When the etch step (*Si)2(*SiI)SiI + Br(g) → (*Si)2SiIBr + *SiI• (Br• breaking the Si-Si dimer bond) on Si(100)-(2×1):I with one I on each dimer atom (1.18 nm² surface cell) is calculated with r2SCAN+rVV10 (remark: this method missed its lab check on barriers; includes the strain of a crowded layer; semilocal DFT tends to lower or remove radicals' barriers), the intrinsic activation energy (relative to the adsorbed reactant) is 1.08 eV, the activation energy of the reverse reaction, measured from an intermediate is 0.27 eV and the largest cumulative energy rise between any state and a later one on the reaction pathway is 1.08 eV. We ran LC-ωPBE-D3(BJ)/SMD//B3LYP-D4 on the Si-O bond-breaking step in wet etching of low-k OSG (modeled by the Si(CH₃)(OH)₂-OSiH₃ cluster) by aqueous F⁻ (microsolvated with 1 extra H2O, 1 mol·L⁻¹ etchant, associative (via adduct)) (remark: this method missed its lab check; with so few waters the barrier may be far off) and found that its overall free-energy barrier ΔG‡ (25 °C, largest climb from the reactants or any earlier minimum) is 47.1 kJ mol⁻¹ and its log₁₀(k_TST/s⁻¹) per bond (25 °C, [etchant] = 1 M) is 4.5. When a free-standing 0.59 nm diameter [100] nanowire of ZrSi2 in Cmcm (6 atoms per repeat, as Zr2Si4) is calculated with PBEsol on rescaled r2SCAN geometries (remark: not checked against measurements), the energy per atom relative to the bulk crystal at 0 K is 1.555 eV/atom and the excess energy normalized by the nominal surface area at 0 K is 2.23 J/m². We ran RPBE//rev-vdW-DF2 on AlF3 adsorbed on Rh(100) (remark: the same calculation in rev-vdW-DF2 missed its lab check on binding energies) and found that its Gibbs adsorption energy within the harmonic approximation at 200 °C and 10 Pa is 0.49 eV, its Gibbs adsorption energy within the harmonic approximation at 300 °C and 10 Pa is 0.72 eV and its Gibbs adsorption energy within the harmonic approximation at 400 °C and 10 Pa is 0.95 eV. When the reaction Si-O + H2 → Si-H + H-O of one molecule with one Si-O bond in amorphous-phase Al₂SiO₅ (site selected as typical, Si–O distance 1.61 Å, first shell of 4 O for the attacked Si and 2 Si for the leaving O, Si–O–Si = 144°) is calculated with PBE0-D3(BJ) on r2SCAN+rVV10 geometries (remark: not checked against measurements; a learned potential made the glass; the search is unsure in glasses with a metal), the energy of the unreacted molecule adjacent to the bond vs. the isolated molecule and guest-free glass is -0.16 eV. We ran LAK on r2SCAN geometries on a Ga atom (bonded to 5 O; 3.33 Å from the defect) at an O vacancy holding two H (charge +2; as one H on metal and a hydroxyl; the missing O was bonded to 2 In, 1 Ga and 1 Zn; nearest metals Zn at 2.0 Å, In at 2.2 Å, In at 2.3 Å, Ga at 2.5 Å and In at 3.4 Å) in amorphous In-Ga-Zn oxide (In:Ga:Zn = 1:2:1) (remark: such values missed their lab check; a learned potential made the glass) and found that its nuclear quadrupole coupling constant C_Q of ⁷¹Ga is 13.4 MHz. We ran optB88-vdW//rev-vdW-DF2 on the reaction CH3CH2OH* → CH2CH2OH* + H* on Ru(0001) precovered with 4.9 C2H5 per nm² (1.02 nm² cell) (remark: not checked against measurements; the layer has a lower arrangement that the search missed; the search may have missed a lower arrangement of the layer) and found that its reaction energy for separately adsorbed reactants and products is 0.20 eV. We ran HSE06 on r2SCAN geometries on an O atom (bonded to 3 In and 1 Zn; 3.02 Å from the defect) at an O vacancy holding one H (charge +1; as H on metal; the missing O was bonded to 2 In and 1 Zn; nearest metals Zn at 1.9 Å, In at 2.2 Å, In at 2.6 Å, Zn at 2.7 Å and In at 3.3 Å) in amorphous InZnO_x (In/Zn = 5/1) (remark: such values missed their lab check; a learned potential made the glass; includes a lasting rearrangement of the glass) and found that its ¹⁷O NMR quadrupolar coupling parameter C_Q is 2.87 MHz. We ran r2SCAN+rVV10//rev-vdW-DF2 on the reaction SiClI2* → SiClI* + I* on Si-terminated HfSi(210) (axes b < c < a) (remark: not checked against measurements) and found that its reaction energy for separately adsorbed reactants and products is -0.27 eV. When the strontium-vacancy pair (Sr(Hf)–Va(O)) in orthorhombic hafnia in Pca2₁, #29 (charge-state-specific ground-state geometry) is calculated with hybrid DFT (HSE06) (remark: the supercell may bias an open shell's anisotropy; not checked against measurements), the ε(-1/-2) − E_VBM at ΔV/V = -1.5% (hydrostatic) is 4.943 eV, the ε(-1/-2) − E_VBM at ΔV/V = +1.5% (hydrostatic) is 4.876 eV, the defect level E(-1/-2) − E_v, (001) biaxial strain of -2% is 4.974 eV, the defect level E(-1/-2) − E_v, (001) biaxial strain of +2% is 4.833 eV, the (-1/-2) charge transition level above the VBM at -1% strain under uniaxial stress along [100] is 4.894 eV and the (-1/-2) charge transition level above the VBM at +1% strain under uniaxial stress along [100] is 4.919 eV. When a surface Ga atom (bonded to 3 N, and to F of the adsorbate; 0.1 Å below the adsorbate-free surface's top heavy atom; Ga-N 1.83 to 1.93 Å, Ga-adsorbate F 1.98 Å) beside intact adsorbed WF6 on bare GaN(10-10) (coverage 1.01 per nm²) is calculated with r2SCAN ΔSCF on r2SCAN+rVV10 geometries (remark: its lab check passed, but had no case like this; partly dissociated, with a bond stretched by over 18%; its calibration, in a metal, may not carry over), the Ga 2p3/2 core-level binding energy (CLBE, from the surface's pre-adsorption vacuum level, aligned to one measured peak) is 1122.08 eV. We ran DFT (r2SCAN) on F on O's site in amorphous InGaZnO4 (at an O site originally bonded to Zn at 1.91 Å, In at 2.09 Å, In at 2.18 Å, In at 2.27 Å) (remark: a learned potential made the glass; not checked against measurements; one site in one model) and found that its Fermi level, counted upwards from the conduction band minimum, at which the ion takes two electrons and parts into a neutral O vacancy and a distant ion (charge +1) is 0.45 eV.